Computed values

WMo₃Se₈ (P6̄m2), Cl replacing Se (Cl_Se) (site 2 of 4), 12.5% Cl doping by HSE06+D3(BJ) => computed gap between filled and empty levels 0.000 eV, net spin moment of the cell 1 μB, largest spin moment on one atom 0.838 μB
ZnGeO3 (Pnma), Ag substituting for Ge, 1 in 8 by B3LYP => computed gap between filled and empty levels 1.882 eV, net spin moment of the cell 1 μB, largest spin moment on one atom 0.323 μB
AlB₂N₃ (P6₃mc), Zn replacing Al (Zn_Al), 12.5% Zn doping by DFT-PBEsol => computed gap between filled and empty levels 0.000 eV
Sn₂As₂Se₅ (P3̄m1) by v2-sregTM => computed gap between filled and empty levels 0.189 eV